First-principles data

We ran TPSS on tetragonal Sc₂SbSe (P4/mmm) and found that its mean density of states in a window of roughly ±0.2 eV centred on E_F is 0.463 states/eV per atom and its Fermi velocity averaged over the Fermi surface is 5.443 10⁵ m/s.
We ran r²SCAN+rVV10 on trigonal Cd₂PbSrO₂S₂ (P3m1) (on the lattice of SrPbZn2O2S2) and found that its average nearest-neighbour interatomic distance is 2.240 Å and its mean first-shell distance ⟨R⟩ for the Cd site is 2.073 Å.
When rhombohedral Al₂In₃NAs₄ (R3m) (on the lattice of In3Al2NP4) is calculated with PBEsol, the mean density of states in a window of roughly ±0.2 eV centred on E_F is 0.065 states/eV per atom.
We ran rev-vdW-DF2 on NbMo2Al (Ama2) (remark: doubtful: it includes the strain energy of another functional's geometry) and found that its ΔH_f is -0.22 eV atom⁻¹.
We ran r²SCAN on orthorhombic Ga₃In₂P₂As₃ (Imm2) (+2% biaxial strain in the (001) plane, other dimensions held) and found that its lowest zone-center optical phonon frequency (negative if imaginary) is 52.29 cm^-1.
When Pd2CuZn (C2/m) is calculated with r²SCAN, the ⟨d_NN⟩ (Pd site, 12-fold coordination) is 2.696 Å.
We ran PBEsol on tetragonal Al₄GaN₅ (I4/m) (+1% uniaxial strain along [001]) and found that its lowest zone-center optical phonon frequency (negative if imaginary) is 240.9 cm^-1, its κ_l,avg (300 K) is 26.21 W/m·K, its basal-plane (⊥ c) lattice thermal conductivity at T = 300 K is 26.89 W/m·K, its κ_ph ∥ c at 300 K is 24.86 W/m·K and its isotropic average of the lattice thermal conductivity tensor at 300 K in the absence of isotopic disorder is 26.36 W/m·K.
We ran r²SCAN on orthorhombic Nb₂Ti₂CN₃ (Imm2) and found that its mean density of states in a window of roughly ±0.2 eV centred on E_F is 0.392 states/eV per atom.
When orthorhombic In₅Al₃ (Amm2) is calculated with r²SCAN, the cell volume per atom is 22.8 Å³ per atom.
We ran LDA on cubic RhPdCa₂ (Fm3̄m) (remark: doubtful) and found that its Fermi velocity averaged over the Fermi surface is 7.305 10⁵ m/s.
When cubic GaPd₂Zr (Fm3̄m) is calculated with PET-OMAD-S (machine-learned potential), the ΔH_f is -0.75 eV atom⁻¹.
We ran HSEsol on cubic RhCo₃Si₈ (Pm3̄m) (remark: doubtful: it includes the strain energy of another functional's geometry) and found that its enthalpy of mixing ΔH_mix from the Fm3̄m end members CoSi₂ and RhSi₂ is 4.550 meV atom⁻¹.
When hexagonal CuBaAs (P6̄m2) is calculated with LDA, the cell volume per atom is 23.5 Å³ per atom.
We ran PBEsol on monoclinic Mg₂SnNa₂Te₄ (C2/m) (remark: doubtful) and found that its mean high-frequency relative permittivity is 8.889 and its n_avg (long-wavelength limit, mean over directions) is 2.982.
We ran MACE-MPA-0 (machine-learned potential) on CsMg4PAs2 (P4/mmm) (-2% biaxial strain in the (100) plane) and found that its cell volume per atom is 26.0 Å³ per atom.
We ran r²SCAN on Cs2SeF2BrCl3 (Fmm2) (remark: doubtful) and found that its orientationally averaged effective hole mass (harmonic average) is 1.941 m₀.
We ran HSE06+D3(BJ) on InSbS3 (Cmc21) (+1.2% uniaxial strain along [010]) and found that its cell volume per atom is 22.8 Å³ per atom.
When hexagonal CdTa₂C (P6₃/mmc) is calculated with SG4, the cell volume per atom is 15.2 Å³ per atom.
When rhombohedral VInO₂ (R3̄m) (+1.5% shear strain between [0001] and [1-100]) is calculated with PBEsol, the mean density of states in a window of roughly ±0.2 eV centred on E_F is 0.811 states/eV per atom, the Fermi velocity averaged over the Fermi surface is 2.060 10⁵ m/s, the spin polarization ratio near the Fermi energy is 83.16 %, the maximum local spin moment is 1.354 μ_B, the elastic strain energy is 0.219 meV atom⁻¹ and the shear stress is 0.362 GPa.
When ScHfSbO6 (P312) is calculated with SevenNet-0+D3(BJ) (machine-learned potential), the cell volume per atom is 12.1 Å³ per atom.
We ran r²SCAN on NaSnH (P21/m) and found that its a-axis lattice constant is 5.017 Å, its b-axis lattice constant is 4.506 Å, its unit-cell edge length c is 6.180 Å, its calculated density is 3.649 g/cm^3, its average nearest-neighbour interatomic distance is 2.036 Å and its angle β between the conventional lattice vectors a and c is 111.6 deg.
When monoclinic GaCaH₅ (P2₁) (+3% biaxial strain in the (001) plane) is calculated with DD-r²SCANH+SOC, the calculated min. direct gap is 5.013 eV.
When La6AsPSe4 (C2/m) is calculated with OFR2 (remark: doubtful: it includes the strain energy of another functional's geometry), the ΔH_f is -2.05 eV atom⁻¹.
When monoclinic PbSnSi₂CGe₃ (Cm) is calculated with HISS, the cell volume per atom is 21.5 Å³ per atom.